DFT results

| formula | system | method | remark | result |
|---|---|---|---|---|
| O₂(ads) → 2 O(ads) on Ir(111) with 7.8 preadsorbed Cl atoms per nm² | A = 1.03 nm² | harmonic transition-state theory on rev-vdW-DF2 | this method missed its lab check on clean surfaces' barriers; the layer rearranges into a higher form than its reference, and a lower one may exist; the search may have missed a lower arrangement of the layer; any barrier to entering the layer is left out | log10(s_r) at 300 °C, with s_r the reactive sticking coefficient without blocking by the layer 0.0 |
| BH₃* → BH₂* + H* on Rh(111) at an hfac precoverage of 1.3 nm⁻² | 1.57 nm² cell, hfac: hexafluoroacetylacetonate | harmonic transition-state theory on RPBE//rev-vdW-DF2 | any barrier to entering the layer is left out | log10(s_r) at 300 °C, with s_r the reactive sticking coefficient without blocking by the layer 0.0 |
| reaction Al(CH3)3* → Al(CH3)2* + CH3* on Ru(10-15) precovered with 2.4 Me-amd per nm² | 1.69 nm² cell, Me-amd: N,N'-dimethylacetamidinate | harmonic transition-state theory on rev-vdW-DF2 | this method missed its lab check on clean surfaces' barriers; the barrier may be far too high, as the path may not begin at the reactant's lowest pose; any barrier to entering the layer is left out; may be too fast, as any rise to the separated fragments isn't counted | log10(s_r) at 300 °C, with s_r the reactive sticking coefficient without blocking by the layer 0.0 |
| Si₂H₆* → SiH₃SiH₂* + H* on Mo(321) already carrying 5.4 × 10¹⁴ Si adatoms/cm² | A = 1.11 nm² | harmonic transition-state theory on rev-vdW-DF2 | this method missed its lab check on clean surfaces' barriers | log10 of the probability of reaction per surface impingement from the gas at 300 °C 0.0 |
| surface step H₂* → 2 H* over mixed Co/Si-terminated CoSi(100) carrying 8.5 Cl per nm² | A = 1.17 nm² | harmonic transition-state theory on RPBE//rev-vdW-DF2 | the surface itself rearranges; any barrier to entering the layer is left out | log10(s_r) at 300 °C, with s_r the reactive sticking coefficient without blocking by the layer -5.9 |